transition-state theory on optB88-vdW//r2SCAN+rVV10 gives the reaction [C2H3O2]* + MoO2Cl2 → Cl* + [C2H3O2]MoO2Cl at a full inhibitor layer of acetic acid (bound by AcOH + NH2* → C2H3O2* + NH3; 4.3 per nm²), less one molecule per cell, on amorphous Si3N4 with 4.3 NH2 and 4.3 NH per nm² (1.16 nm² cell, gas at 10 Pa) (remark: not checked against measurements; from a constrained structure, not a true saddle; its edge-sharing tetrahedra may be unusually reactive; one patch of a glass that a learned potential made; the slab has a lower form; with estimated vibrations) a log10 of the net rate per site in s⁻¹ at 250 °C, for this reaction in the absence of competing ones of -6.0, a log10 of the net rate per site in s⁻¹ at 400 °C, for this reaction in the absence of competing ones of -4.8 and a log10 of the net rate per site in s⁻¹ at 550 °C, for this reaction in the absence of competing ones of -4.0. transition-state theory on r2SCAN+rVV10 predicts that the reaction Ru(EtCp)2 → Ru(EtCp)* + EtCp* (Ru(EtCp)2 = bis(ethylcyclopentadienyl)ruthenium) at a full inhibitor layer of pyridine (bound by pyridine → C5H4N* + ½ H2; 4.7 per nm²), less one molecule per cell, on clean W(110) (supercell area 1.48 nm², p_gas = 10 Pa) (remark: not checked against measurements; a product has no bond to the surface, and might desorb; a spectator ligand has slipped on or left its metal; from a constrained structure, not a true saddle; the inhibitors move aside, over an unknown barrier; the true top may be higher; with estimated vibrations) has a log10 of the net rate per site in s⁻¹ at 150 °C, for this reaction in the absence of competing ones of -16.6, a log10 of the net rate per site in s⁻¹ at 250 °C, for this reaction in the absence of competing ones of -13.5 and a log10 of the net rate per site in s⁻¹ at 350 °C, for this reaction in the absence of competing ones of -11.5. transition-state theory on optB88-vdW//r2SCAN+rVV10 gives the reaction O-H* + MoO2Cl2 → O-MoO2Cl* + HCl at a full inhibitor layer of trimethoxy(propyl)silane (bound by Si(nPr)(OMe)3 + H* → SiC5H13O2* + CH4O; 1.8 per nm²), less one molecule per cell, on TiN(111), with a full layer of O in the places of the next N, and H on one O in three (1.62 nm² cell, gas at 10 Pa) (remark: not checked against measurements; from a constrained structure, not a true saddle; the products lie above the transition state; with estimated vibrations) a log10 of the net rate per site in s⁻¹ at 250 °C, for this reaction in the absence of competing ones of 4.2, a log10 of the net rate per site in s⁻¹ at 400 °C, for this reaction in the absence of competing ones of 4.1 and a log10 of the net rate per site in s⁻¹ at 550 °C, for this reaction in the absence of competing ones of 3.7. transition-state theory on ωB97M-V//r2SCAN+rVV10 gives the reaction [C11H19O2]* + Mo(CO)6 → [C11H19O2]Mo(CO)5* + CO at a full inhibitor layer of 2,2,6,6-tetramethyl-3,5-heptanedione (enol) (bound by Hthd + OH* → C11H19O2* + H2O; 1.8 per nm²) on amorphous Al2O3 surface with an OH density of 7.2 nm⁻² (supercell area 1.11 nm², p_gas = 10 Pa) (remark: not checked against measurements; one patch of a glass that a learned potential made; the slab has a lower form; with estimated vibrations) a log10 of the net rate per site in s⁻¹ at 150 °C, for this reaction in the absence of competing ones of -18.8, a log10 of the net rate per site in s⁻¹ at 250 °C, for this reaction in the absence of competing ones of -15.3 and a log10 of the net rate per site in s⁻¹ at 350 °C, for this reaction in the absence of competing ones of -12.9. transition-state theory on optB88-vdW//r2SCAN+rVV10 predicts that the reaction [C4H9O3P]H* + Hf(NMe2)4 → [C4H9O3P]Hf(NMe2)3* + HNMe2 (Hf(NMe2)4 = tetrakis(dimethylamido)hafnium) at a full inhibitor layer of butylphosphonic acid (bound by BuPO3H2 + OH* → PC4H10O3* + H2O; 3.3 per nm²), less one molecule per cell, on amorphous HfO2 surface with an OH density of 6.7 nm⁻² (supercell area 1.19 nm², p_gas = 10 Pa) (remark: not checked against measurements; from a constrained structure, not a true saddle; one patch of a glass that a learned potential made; the top may be a constrained point on the way into the layer; the true top may be higher; with estimated vibrations) has a log10 of the net rate per site in s⁻¹ at 150 °C, for this reaction in the absence of competing ones of 1.4, a log10 of the net rate per site in s⁻¹ at 250 °C, for this reaction in the absence of competing ones of 0.2 and a log10 of the net rate per site in s⁻¹ at 350 °C, for this reaction in the absence of competing ones of -0.9. transition-state theory on rev-vdW-DF2//r2SCAN+rVV10 gives the reaction Hf(OiPr)4 → Hf(OiPr)3* + OiPr* (Hf(OiPr)4 = tetraisopropoxohafnium) on amorphous WO3 with an OH density of 4.1 nm⁻², as a model of native W oxide (supercell area 1.46 nm², p_gas = 10 Pa) (remark: this method missed its lab check on sticking probabilities; one patch of a glass that a learned potential made; the product can fall back, so it assumes a further step that takes 1 s; with estimated vibrations) a log10 of the net rate per site in s⁻¹ at 150 °C, for this reaction in the absence of competing ones of -6.4, a log10 of the net rate per site in s⁻¹ at 250 °C, for this reaction in the absence of competing ones of -6.5, a log10 of the net rate per site in s⁻¹ at 350 °C, for this reaction in the absence of competing ones of -8.5 and a log10 of the net rate per site in s⁻¹ at 450 °C, for this reaction in the absence of competing ones of -10.0. transition-state theory on optB88-vdW//r2SCAN+rVV10 gives the reaction Ru(tmm)(CO)3 → Ru(tmm)(CO)2* + CO (Ru(tmm)(CO)3 = tricarbonyl(trimethylenemethane)ruthenium) at a full inhibitor layer of acetic acid (bound by AcOH + OH* → C2H3O2* + H2O; 3.4 per nm²) on amorphous SiO2 surface with an OH density of 4.1 nm⁻² (supercell area 1.45 nm², p_gas = 10 Pa) (remark: not checked against measurements; from a constrained structure, not a true saddle; one patch of a glass that a learned potential made; the constraint may raise the top; the slab has a lower form; with estimated vibrations) a log10 of the net rate per site in s⁻¹ at 150 °C, for this reaction in the absence of competing ones of -16.6, a log10 of the net rate per site in s⁻¹ at 250 °C, for this reaction in the absence of competing ones of -13.7 and a log10 of the net rate per site in s⁻¹ at 350 °C, for this reaction in the absence of competing ones of -11.8. transition-state theory on rev-vdW-DF2//r2SCAN+rVV10 predicts that the reaction RuO4 → RuO4* (between the inhibitors) at a full inhibitor layer of 1-hexyne (bound by BuCCH → C6H9* + ½ H2; 6.1 per nm²) on clean Cu(111) (supercell area 1.48 nm², p_gas = 10 Pa) (remark: not checked against measurements; each molecule is taken to wait as the bound ion; from a constrained structure, not a true saddle; the adsorbed precursor is ionized, so this holds only at about one per cell; the inhibitors move aside, over an unknown barrier; the top may be a constrained point on the way into the layer; with estimated vibrations) has a log10 of the net rate per site in s⁻¹ at 150 °C, for this reaction in the absence of competing ones of -7.1, a log10 of the net rate per site in s⁻¹ at 250 °C, for this reaction in the absence of competing ones of -5.6 and a log10 of the net rate per site in s⁻¹ at 350 °C, for this reaction in the absence of competing ones of -4.9. transition-state theory on optB88-vdW//r2SCAN+rVV10 predicts that the reaction [C4H10O3P]H* + MoCl5 → [C4H10O3P]MoCl4* + HCl at a full inhibitor layer of butylphosphonic acid (bound by BuPO3H2 + OH* → PC4H10O3* + H2O; 4.5 per nm²), less one molecule per cell, on hydroxylated m-ZrO2(-111) with 4.5 bridging OH/nm² (supercell area 1.33 nm², p_gas = 10 Pa) (remark: not checked against measurements; a chelated product may be lower; an unconfirmed saddle; the reference layer relaxed to a lower form; the separated products may be too high; with estimated vibrations) has a log10 of the net rate per site in s⁻¹ at 250 °C, for this reaction in the absence of competing ones of -0.4, a log10 of the net rate per site in s⁻¹ at 400 °C, for this reaction in the absence of competing ones of -0.5 and a log10 of the net rate per site in s⁻¹ at 550 °C, for this reaction in the absence of competing ones of -0.5. transition-state theory on rev-vdW-DF2//r2SCAN+rVV10 gives the reaction Ru(EtCp)2 → C14H17Ru* + H* (by C-H scission; Ru(EtCp)2 = bis(ethylcyclopentadienyl)ruthenium) at a full inhibitor layer of pyridine (bound by pyridine → pyridine*; 2.5 per nm²), less one molecule per cell, on bare Ru(0001) (1.57 nm² cell, gas at 10 Pa) (remark: not checked against measurements; assumes that the H is carried off; with estimated vibrations) a log10 of the net rate per site in s⁻¹ at 150 °C, for this reaction in the absence of competing ones of -1.4, a log10 of the net rate per site in s⁻¹ at 250 °C, for this reaction in the absence of competing ones of -1.5 and a log10 of the net rate per site in s⁻¹ at 350 °C, for this reaction in the absence of competing ones of -1.4. transition-state theory on optB88-vdW//r2SCAN+rVV10 predicts that the reaction MoO2Cl2 → MoO2Cl* + Cl* at a full inhibitor layer of hexamethyldisilazane (bound by SiMe3(NHSiMe3) → SiC3H10N* + SiC3H9*; 1.3 per nm²) on clean Mo(110) (supercell area 1.54 nm², p_gas = 10 Pa) (remark: not checked against measurements; an unconfirmed saddle; the adsorbed precursor is ionized, so this holds only at about one per cell; the inhibitors move aside, over an unknown barrier; with estimated vibrations) has a log10 of the net rate per site in s⁻¹ at 250 °C, for this reaction in the absence of competing ones of 4.2, a log10 of the net rate per site in s⁻¹ at 400 °C, for this reaction in the absence of competing ones of 4.2 and a log10 of the net rate per site in s⁻¹ at 550 °C, for this reaction in the absence of competing ones of 4.1. transition-state theory on optB88-vdW//r2SCAN+rVV10 predicts that the reaction O-H* + Ru(dmpd)2 → O-Ru(dmpd)* + Hdmpd (Ru(dmpd)2 = bis(2,4-dimethylpentadienyl)ruthenium) on a-MoO3 with 4.1 OH/nm² (Mo native oxide model) (supercell area 1.46 nm², p_gas = 10 Pa) (remark: r2SCAN+rVV10 missed its lab check on sticking probabilities; a structure isn't fully relaxed; an upper limit; from a constrained structure, not a true saddle; includes a surface proton's move; its electronic state is in doubt; one patch of a glass that a learned potential made; with estimated vibrations) has a log10 of the net rate per site in s⁻¹ at 150 °C, for this reaction in the absence of competing ones of -5.6, a log10 of the net rate per site in s⁻¹ at 250 °C, for this reaction in the absence of competing ones of -2.8, a log10 of the net rate per site in s⁻¹ at 350 °C, for this reaction in the absence of competing ones of -3.0 and a log10 of the net rate per site in s⁻¹ at 450 °C, for this reaction in the absence of competing ones of -3.3. transition-state theory on ωB97M-V//r2SCAN+rVV10 gives the reaction C4H10O3P* + H2O → BuPO3H2 + OH* at a full inhibitor layer of butylphosphonic acid (bound by BuPO3H2 + OH* → PC4H10O3* + H2O; 4.7 per nm²) on amorphous Ta2O5 surface with an OH density of 4.7 nm⁻² (supercell area 1.27 nm², p_gas = 10 Pa) (remark: r2SCAN+rVV10 missed its lab check on layers' densities and losses; a higher saddle may lie on the way; no saddle was found; one patch of a glass that a learned potential made; the barrier from the intact adsorbed state is unknown; the loss may only thin the layer; the reference surface relaxed to a lower form; the slab has a lower form) a log10 of the net rate per site in s⁻¹ at 150 °C, for this reaction in the absence of competing ones of -10.1, a log10 of the net rate per site in s⁻¹ at 250 °C, for this reaction in the absence of competing ones of -6.4, a log10 of the net rate per site in s⁻¹ at 350 °C, for this reaction in the absence of competing ones of -3.8 and a log10 of the net rate per site in s⁻¹ at 450 °C, for this reaction in the absence of competing ones of -2.0. transition-state theory on rev-vdW-DF2//r2SCAN+rVV10 predicts that the reaction AlMe2(OiPr) → AlMe(OiPr)* + Me* (AlMe2(OiPr) = isopropoxodimethylaluminium) on clean Co(0001) (supercell area 0.84 nm², p_gas = 10 Pa) (remark: this method missed its lab check on sticking probabilities; no saddle was found; the product can fall back, so it assumes a further step that takes 1 s) has a log10 of the net rate per site in s⁻¹ at 150 °C, for this reaction in the absence of competing ones of 4.4, a log10 of the net rate per site in s⁻¹ at 250 °C, for this reaction in the absence of competing ones of 3.2, a log10 of the net rate per site in s⁻¹ at 350 °C, for this reaction in the absence of competing ones of 0.3 and a log10 of the net rate per site in s⁻¹ at 450 °C, for this reaction in the absence of competing ones of -1.8. transition-state theory on ωB97M-V//r2SCAN+rVV10 gives the reaction O-H* + HfCl4 → O-HfCl3* + HCl on hexagonal La2O3(0001) surface with a hydroxyl density of 10.0 OH/nm² (supercell area 1.20 nm², p_gas = 10 Pa) (remark: r2SCAN+rVV10 missed its lab check on sticking probabilities; a higher saddle may lie on the way; includes a rearrangement of the surface; other bonds change too; the saddle may be that of another motion; the slab has a lower form; the surface has many forms, and lower ones may exist; with estimated vibrations) a log10 of the net rate per site in s⁻¹ at 150 °C, for this reaction in the absence of competing ones of -2.8, a log10 of the net rate per site in s⁻¹ at 250 °C, for this reaction in the absence of competing ones of 0.2, a log10 of the net rate per site in s⁻¹ at 350 °C, for this reaction in the absence of competing ones of 2.2 and a log10 of the net rate per site in s⁻¹ at 450 °C, for this reaction in the absence of competing ones of 3.6. transition-state theory on HSE06-D3(BJ)//r2SCAN+rVV10 predicts that the reaction SiMe3(NMe2) → SiC5H15N(H)* (in which the surface's O-H bond parts, with what it took from the surface in brackets; SiMe3(NMe2) = (dimethylamino)trimethylsilane) on amorphous TiO2 surface with an OH density of 4.1 nm⁻² (supercell area 1.46 nm², p_gas = 10 Pa) (remark: r2SCAN+rVV10 missed its lab check on sticking probabilities; no saddle was found; one patch of a glass that a learned potential made; the product can fall back, so it assumes a further step that takes 1 s) has a log10 of the net rate per site in s⁻¹ at 150 °C, for this reaction in the absence of competing ones of 4.1, a log10 of the net rate per site in s⁻¹ at 250 °C, for this reaction in the absence of competing ones of 0.8, a log10 of the net rate per site in s⁻¹ at 350 °C, for this reaction in the absence of competing ones of -1.7 and a log10 of the net rate per site in s⁻¹ at 450 °C, for this reaction in the absence of competing ones of -3.5. transition-state theory on rev-vdW-DF2//r2SCAN+rVV10 gives the reaction Ru(tmm)(CO)3 → Ru(CO)3* + tmm* (Ru(tmm)(CO)3 = tricarbonyl(trimethylenemethane)ruthenium) on disordered RuO2 layer on Ru(0001), with 3.8 OH per nm² (a model of ruthenium's native oxide) (supercell area 1.57 nm², p_gas = 10 Pa) (remark: this method missed its lab check on sticking probabilities; includes a change of the surface's moments; its electronic state is in doubt; one patch of a glass that a learned potential made; the adsorbed molecule has a nearly broken bond; the product can fall back, so it assumes a further step that takes 1 s; with estimated vibrations) a log10 of the net rate per site in s⁻¹ at 150 °C, for this reaction in the absence of competing ones of -15.5, a log10 of the net rate per site in s⁻¹ at 250 °C, for this reaction in the absence of competing ones of -14.5, a log10 of the net rate per site in s⁻¹ at 350 °C, for this reaction in the absence of competing ones of -14.4 and a log10 of the net rate per site in s⁻¹ at 450 °C, for this reaction in the absence of competing ones of -14.4. transition-state theory on r2SCAN+rVV10 gives the reaction O-H* + Ru(EtCp)2 → O-Ru(EtCp)* + EtCpH (Ru(EtCp)2 = bis(ethylcyclopentadienyl)ruthenium) on amorphous InGaZnO4 surface with an OH density of 6.9 nm⁻² (supercell area 1.16 nm², p_gas = 10 Pa) (remark: this method missed its lab check on sticking probabilities; crowded by its periodic images; one patch of a glass that a learned potential made; the slab has a lower form) a log10 of the net rate per site in s⁻¹ at 150 °C, for this reaction in the absence of competing ones of -15.2, a log10 of the net rate per site in s⁻¹ at 250 °C, for this reaction in the absence of competing ones of -11.2, a log10 of the net rate per site in s⁻¹ at 350 °C, for this reaction in the absence of competing ones of -8.7 and a log10 of the net rate per site in s⁻¹ at 450 °C, for this reaction in the absence of competing ones of -7.0. transition-state theory on r2SCAN+rVV10 predicts that the reaction O-H* + MoO2Cl2 → O-MoO2Cl* + HCl at a full inhibitor layer of (dimethylamino)trimethylsilane (bound by SiMe3(NMe2) + H* → SiC3H9* + C2H7N; 2.5 per nm²), less one molecule per cell, on amorphous Si2N2O with 1.7 NH2, 3.4 OH and 3.4 NH per nm² (1.18 nm² cell, gas at 10 Pa) (remark: not checked against measurements; its edge-sharing tetrahedra may be unusually reactive; one patch of a glass that a learned potential made; the slab has a lower form; with estimated vibrations) has a log10 of the net rate per site in s⁻¹ at 250 °C, for this reaction in the absence of competing ones of 4.0, a log10 of the net rate per site in s⁻¹ at 400 °C, for this reaction in the absence of competing ones of 3.0 and a log10 of the net rate per site in s⁻¹ at 550 °C, for this reaction in the absence of competing ones of 2.2. transition-state theory on rev-vdW-DF2//r2SCAN+rVV10 predicts that the reaction O-H* + Mo(NMe2)4 → O-Mo(NMe2)3* + HNMe2 (Mo(NMe2)4 = tetrakis(dimethylamido)molybdenum) on OH-covered Cu2O(100) (5.6 bridging OH per nm²), a model for native Cu oxide (supercell area 1.43 nm², p_gas = 10 Pa) (remark: this method missed its lab check on sticking probabilities) has a log10 of the net rate per site in s⁻¹ at 150 °C, for this reaction in the absence of competing ones of 1.7, a log10 of the net rate per site in s⁻¹ at 250 °C, for this reaction in the absence of competing ones of 0.7, a log10 of the net rate per site in s⁻¹ at 350 °C, for this reaction in the absence of competing ones of 0.0 and a log10 of the net rate per site in s⁻¹ at 450 °C, for this reaction in the absence of competing ones of -0.4.